Simulation summary

formula & system & theory & mean Ti-N bond length [Å] & shortest intermolecular P-H contact [Å] & shortest intermolecular C-H contact [Å] & shortest intermolecular H-H contact [Å] \\
\hline
solid Ti(C10H18N2P)3 (C10H18N2P has SMILES CC(C)(C)c1n[n-]c(C(C)(C)C)p1) & molecular crystal, space group P-1, 2 formula units per primitive cell, an ordered model of a disordered crystal & rev-vdW-DF2 & 2.043 & 2.88 & 2.78 & 2.26 \\